Simulation summary

According to r2SCAN+rVV10, substitutional Sn on the Nb site in cubic MoNb₂Ti (Fm3̄m, No. 225) (site fraction 1/32) has a density of states within about 0.4 eV of the Fermi energy of 1.281 states/eV per atom.

According to r2SCAN, triclinic Ga₂Cd₂Ag₂TeSe₅ (P1, No. 1) has an AgCdGaTe₃–AgCdGaSe₃ mixing energy (Cc endmembers as reference) of -1.889 meV/atom.

At the r2SCAN+D3(BJ) level, monoclinic NbTeSeI₂ (C2/m, No. 12) shows a calculated minimum direct band gap of 0.997 eV.

According to HISS, trigonal In₃PSb₂(112̄0) surface (P3̄m1, No. 164) (6.0 Å thick film) (remark: doubtful: it includes the strain energy of another functional's geometry) has a surface energy γ of 0.58 J/m^2.